DFT results

Formula; Space group; Functional; Remark; Energy relative to the composition-weighted average of Sc₂Se₂Te and Ga₂Se₂Te in their Immm forms [meV atom⁻¹]
Sc₃GaSe₄Te₂; No. 5; HSE12s; doubtful: it includes the strain energy of another functional's geometry; 42.32